DFT results

Formula  System  Method  Remark  log10 of the net rate per site in s⁻¹ at 150 °C, for this reaction in the absence of competing ones  log10 of the net rate per site in s⁻¹ at 250 °C, for this reaction in the absence of competing ones  log10 of the net rate per site in s⁻¹ at 350 °C, for this reaction in the absence of competing ones  log10 of the net rate per site in s⁻¹ at 450 °C, for this reaction in the absence of competing ones
methyl-functionalized amorphous SiO2 (model of SiOCH) with 2.8 Si-CH3/nm² and 1.4 OH/nm²  reaction EtSH → SEt* + H* (by S-H scission, opening one of the surface's Si-O bonds; EtSH = ethanethiol), in-plane cell area 1.45 nm², pressure of the gas 10 Pa  transition-state theory on optB88-vdW//r2SCAN+rVV10  r2SCAN+rVV10 missed its lab check on sticking probabilities; one patch of a glass that a learned potential made; the product can fall back, so it assumes a further step that takes 1 s; the slab may have a lower form  -11.4  -11.8  -12.0  -12.2